Compound, Case, Method, Remark, Transition-state energy relative to the gas-phase reactant [eV]
CH3CH2I* → CH2CH2I* + H* step on an Ru(0001) slab with 3.1 Me-amd per nm² already adsorbed, "1.59 nm² cell, Me-amd: N,N'-dimethylacetamidinate", r2SCAN+rVV10//rev-vdW-DF2, "the same calculation in rev-vdW-DF2 missed its lab check on clean surfaces' barriers; any barrier to entering the layer is left out; only an estimate, as no saddle converged; a reactant or product has no intact minimum; further bonds break past the saddle", -0.14